tetragonal ordered Hf0.8Zr0.2N (I4/m), (001)-plane biaxial strain: +1.6% by DFT (r2SCAN) → strain normal to the (001) plane -0.627 %